Task: estimate the r2SCAN+rVV10 result for tetragonal Ba2Sr2P2O (#139).
Answer: effective mass of conduction electrons within the a–b plane 0.22 m_e and conduction-band effective mass along c 1.0 m_e

Q: What does r2SCAN meta-GGA give for triclinic MgAl2Si6O16 (#1)?
A: The effective mass of electrons at an angle of 5° to the crystallographic a axis is 0.54 m_e and the electron effective mass perpendicular to that direction is 0.65 m_e.

Q: What does r2SCAN+rVV10 give for monoclinic ordered K1.5Na0.5AgAs (#6)?
A: The electron effective mass along b is 0.18 m_e, the effective electron mass at 5° to the ab-plane normal is 0.55 m_e and the effective mass of electrons at an angle of 5° to the crystallographic a axis is 0.61 m_e.

Task: estimate the r2SCAN meta-GGA result for Rb2CrF8 (C2/m).
Answer: conduction-band effective mass along c 7.1 m_e

Task: estimate the r2SCAN meta-GGA result for monoclinic iron phosphide FeP4 (#14).
Answer: electron effective mass along b 0.46 m_e, electron effective mass m_e* along the a direction 1.2 m_e and effective mass of electrons along the ab-plane normal 4.0 m_e

Task: estimate the r2SCAN+rVV10 result for triclinic C11H14N2OS (#2).
Answer: electron effective mass along a direction 19° from [001] 9.7 m_e, effective mass of electrons at an angle of 11° to the crystallographic a axis 14 m_e and electron effective mass m* along a direction tilted 11° from the reciprocal axis b* 38 m_e

Task: estimate the r2SCAN+rVV10 result for AuSe2O5 (C2/c).
Answer: effective electron mass at 4° to the ab-plane normal 1.6 m_e, effective mass of electrons at an angle of 4° to the crystallographic a axis 3.9 m_e and electron effective mass along b 8.9 m_e

Task: estimate the r2SCAN meta-GGA result for monoclinic lithium yttrium bismuth selenide Li3YBi2Se6 (#12).
Answer: effective electron mass at 3° to the ab-plane normal 3.2 m_e and electron effective mass perpendicular to that direction 0.32 m_e

Task: estimate the r2SCAN+rVV10 result for CsTlRhCl6 (P312).
Answer: effective mass of conduction electrons within the a–b plane 23 m_e

Task: estimate the r2SCAN+U result for Mg11Mn2O13 (Immm).
Answer: electron effective mass along b 0.37 m_e, electron effective mass m_e* along the a direction 0.38 m_e and conduction-band effective mass along c 0.41 m_e

Task: estimate the r2SCAN meta-GGA result for monoclinic lanthanum bismuth oxide LaBiO3 (#11).
Answer: electron effective mass along b 1.1 m_e, m_e* (13° from [10−1]) 1.9 m_e and m_e* (21° from [101]) 4.4 m_e

Q: What does r2SCAN+rVV10 give for monoclinic C8H10N4O2 (#14)?
A: The electron effective mass m_e* along the a direction is 0.96 m_e and the electron effective mass along b is 2.2 m_e.

Q: What does r2SCAN+U give for triclinic La4V5Si4O22 (#2)?
A: The conduction-band effective mass at 31° to the b direction is 0.94 m_e and the conduction-band effective mass 31° off the bc-plane normal is 1.6 m_e.

Task: estimate the r2SCAN+U+rVV10 result for monoclinic bismuth iron fluoride Bi2FeF8 (#12).
Answer: electron effective mass along a direction 10° from [001] 0.61 m_e, electron effective mass along b 0.70 m_e and conduction-band effective mass 10° off the bc-plane normal 1.4 m_e

Q: What does r2SCAN+rVV10 give for tetragonal Ca8As5Br (#82)?
A: The effective mass of conduction electrons within the a–b plane is 2.2 m_e and the conduction-band effective mass along c is 0.67 m_e.

Task: estimate the r2SCAN+U result for monoclinic CeCmCl5 (#11).
Answer: electron effective mass along b 5.6 m_e

Q: What does r2SCAN meta-GGA give for monoclinic lead bismuth vanadium oxide PbBiVO5 (#12)?
A: The effective mass of electrons at an angle of 10° to the crystallographic a axis is 1.1 m_e, the effective electron mass at 10° to the ab-plane normal is 1.4 m_e and the electron effective mass along b is 1.5 m_e.

Q: What does r2SCAN meta-GGA give for NaLi2VS4 (I-42m)?
A: The effective mass of conduction electrons within the a–b plane is 2.4 m_e and the conduction-band effective mass along c is 2.1 m_e.

Task: estimate the r2SCAN+rVV10 result for tetragonal SiSe2 (#115).
Answer: effective mass of conduction electrons within the a–b plane 1.4 m_e and conduction-band effective mass along c 0.43 m_e

Task: estimate the r2SCAN+U result for Cr2Te4O11 (P21/c).
Answer: electron effective mass along b 4.3 m_e, m_e* (18° from [101]) 9.2 m_e and electron effective mass along [10−1] 13 m_e

Q: What does r2SCAN+U give for triclinic Fe4O5F3 (#2)?
A: The conduction-band effective mass at 3° to the b direction is 0.45 m_e, the conduction-band effective mass 4° off the bc-plane normal is 3.0 m_e and the effective electron mass at 2° to the ab-plane normal is 35 m_e.

Task: estimate the r2SCAN+rVV10 result for orthorhombic barium indium titanium telluride Ba2InTiTe5 (#36).
Answer: electron effective mass m_e* along the a direction 6.6 m_e, conduction-band effective mass along c 7.4 m_e and electron effective mass along b 18 m_e

Q: What does r2SCAN+rVV10 give for monoclinic sodium aluminum selenide Na3AlSe3 (#14)?
A: The electron effective mass along b is 0.25 m_e and the electron effective mass perpendicular to that direction is 0.26 m_e.

Q: What does r2SCAN+U give for rhombohedral MnTi(BO3)2 (#148)?
A: The effective mass of conduction electrons within the a–b plane is 13 m_e and the conduction-band effective mass along c is 18 m_e.

Q: What does r2SCAN+rVV10 give for monoclinic RbKSiTe2S (#12)?
A: The m_e* (17° from [101]) is 0.72 m_e, the electron effective mass along b is 0.76 m_e and the m_e* (6° from [10−1]) is 1.4 m_e.

Q: What does r2SCAN+rVV10 give for monoclinic cesium silver plutonium telluride Cs2Ag2PuTe4 (#12)?
A: The effective mass of electrons at an angle of 4° to the crystallographic a axis is 2.0 m_e, the electron effective mass along b is 6.5 m_e and the effective electron mass at 4° to the ab-plane normal is 14 m_e.

Q: What does r2SCAN+rVV10 give for triclinic C14H18Cl2N2Pd (#2)?
A: The m_e* (7° from [111]) is 5.7 m_e and the conduction-band effective mass at 19° to the b direction is 12 m_e.

Task: estimate the r2SCAN meta-GGA result for Sr2AuO2F (R-3m).
Answer: effective mass of conduction electrons within the a–b plane 0.51 m_e and conduction-band effective mass along c 4.9 m_e

Task: estimate the r2SCAN+rVV10 result for monoclinic Rb2TiSb2Se6 (#12).
Answer: electron effective mass m_e* along the a direction 1.6 m_e and electron effective mass along b 2.3 m_e

Q: What does r2SCAN meta-GGA give for monoclinic SmMoO4F (#14)?
A: The conduction-band effective mass 5° off the bc-plane normal is 2.3 m_e, the electron effective mass along a direction 5° from [001] is 2.5 m_e and the electron effective mass along b is 33 m_e.

Task: estimate the r2SCAN+U+rVV10 result for tetragonal potassium cobalt bromide K2CoBr5 (#107).
Answer: effective mass of conduction electrons within the a–b plane 0.63 m_e and conduction-band effective mass along c 14 m_e

Task: estimate the r2SCAN+rVV10 result for beta-PtI2.
Answer: m_e* (4° from [101]) 0.46 m_e, electron effective mass along b 0.57 m_e and m_e* (6° from [10−1]) 2.7 m_e